With a mean-field microkinetic model on rev-vdW-DF2 (worse than guessing on published processes), we obtain for thermal ALD of Rh on Rh(111) with a Rh(MeCp)(chd) half-cycle then an O3 half-cycle (doses: 10 Pa for 2 s then 100 Pa for 10 s, with 5 s purges, chd: 1,3-cyclohexadiene) (remark: this model missed its lab check; the model has no sink for the precursor's carbon, so any that stays limits growth; self-limited growth) a net growth per cycle (GPC) of Rh at 200 °C of 3.5 atoms/nm², a net growth per cycle (GPC) of Rh at 300 °C of 2.5 atoms/nm² and a net growth per cycle (GPC) of Rh at 400 °C of 2.3 atoms/nm².